DFT results

1. chalcopyrite BeGeN<sub>2</sub>, (111) surface plane: r2SCAN (remark: may be polar) surface energy 2.88 J m-2
2. SnBrF in P2<sub>1</sub>2<sub>1</sub>2<sub>1</sub>, (010) surface plane: r2SCAN surface energy 0.14 J m-2
3. stannite CuZn2GaSe4 in I-42m, (001) surface: r2SCAN surface energy 0.57 J m-2
4. ScZrRu2 in Fm-3m, (111) surface: r2SCAN surface energy 2.48 J m-2
5. CsZnInAs2 in C2/m, (100) surface: r2SCAN+rVV10 surface energy 0.36 J m-2
6. Ni14BeGe5 in P4/nmm, (102) surface, no spin: r2SCAN surface energy 1.75 J m-2
7. Zn<sub>3</sub>AsI<sub>3</sub> in Pmm2, (011) surface plane: r2SCAN+rVV10 surface energy 0.45 J m-2
8. Hg<sub>2</sub>GeSe<sub>4</sub> in Fddd, (110) surface plane: r2SCAN+rVV10 (remark: perhaps lowered by a distortion) surface energy 0.24 J m-2
9. YMnCo4 in P63mc, (10-13) surface: r2SCAN surface energy 1.92 J m-2
10. Cs2MgSnTe4 in I-42m, (110) surface: r2SCAN+rVV10 (remark: may be polar) surface energy 0.68 J m-2
11. Ag<sub>2</sub>NOF<sub>7</sub> in P1, (010) surface plane: r2SCAN+rVV10 (remark: may be polar) surface energy 0.26 J m-2
12. CuAl2-type iron distannide, (312) surface plane: r2SCAN surface energy 0.86 J m-2
13. Mg<sub>5</sub>Ag<sub>5</sub>Sb in P3m1, (01-14) surface plane: r2SCAN+rVV10 surface energy 0.94 J m-2
14. Li<sub>6</sub>Pd<sub>5</sub>As in C2/m, (021) surface plane: r2SCAN surface energy 0.99 J m-2
15. Sr<sub>2</sub>Te<sub>7</sub>O<sub>16</sub> in C2, (110) surface plane: r2SCAN surface energy 0.46 J m-2
16. TlLaTeSe in F-43m, (111) surface: r2SCAN+rVV10 surface energy 0.55 J m-2
17. Sc<sub>3</sub>ZnN in Pm-3m, (210) surface plane: r2SCAN surface energy 1.83 J m-2
18. Na<sub>2</sub>LuS<sub>2</sub> in P-3m1, (0001) surface plane: r2SCAN+rVV10 surface energy 0.34 J m-2
19. BaSr<sub>3</sub>Be<sub>4</sub>Si<sub>4</sub> in P-3m1, (0001) surface plane: r2SCAN surface energy 0.92 J m-2
20. KPrSnTe<sub>3</sub> in P3m1, (01-11) surface plane: r2SCAN+rVV10 surface energy 0.45 J m-2
21. Rh<sub>4</sub>Be<sub>3</sub>Al in Im-3m, (100) surface plane: r2SCAN surface energy 2.44 J m-2
22. LiNiRhSb in P4/nmm, (101) surface plane, no spin: PBEsol surface energy 1.29 J m-2
23. gadolinium pyrogermanate (Gd<sub>2</sub>Ge<sub>2</sub>O<sub>7</sub>) in P1, (100) surface plane: r2SCAN (remark: perhaps lowered by a distortion) surface energy 1.03 J m-2
24. InCl in Cmcm, (131) surface: r2SCAN (remark: perhaps lowered by a distortion) surface energy 0.11 J m-2
25. Li<sub>5</sub>Cu<sub>2</sub>Al<sub>2</sub> in P-3m1, (0001) surface plane: r2SCAN surface energy 0.50 J m-2
26. Sr<sub>6</sub>Ca<sub>2</sub>YO<sub>9</sub> in P-31m, (2-1-12) surface plane: r2SCAN+rVV10 surface energy 0.62 J m-2
27. Pt6Si5 in P21/m, (10-1) surface: r2SCAN surface energy 1.67 J m-2
28. KZnInSbAs in Pnma, (012) surface plane: r2SCAN+rVV10 surface energy 0.60 J m-2
29. bismuth telluride iodide (BiTeI) in F-43m, (210) surface plane: r2SCAN+rVV10 surface energy 0.25 J m-2
30. rutile SnO2 in P42/mnm, (110) surface: r2SCAN+rVV10 surface energy 1.57 J m-2
31. AgZnBeAlSe4 in I-4, (110) surface: r2SCAN (remark: may be polar) surface energy 0.52 J m-2
32. LiMoN<sub>2</sub> in P6<sub>3</sub>/mmc, (10-11) surface plane: r2SCAN surface energy 1.15 J m-2